compound; space group; theory; DOS within ~0.2 eV of EF [states/eV per atom]
HfTi2C2; R-3m, #166; r²SCAN+SOC; 0.565